Computed values

r²SCAN predicts that Zn4RuCe2 (P4/nmm, no. 129) has a cerium 5d density of states at the Fermi energy per eV per cerium atom of 0.85, a cerium 4f density of states at the Fermi energy per eV per cerium atom of 0.94, a ruthenium 4d density of states at the Fermi energy per eV per ruthenium atom of 0.37 and a zinc 3d density of states at the Fermi energy per eV per zinc atom of 0.015.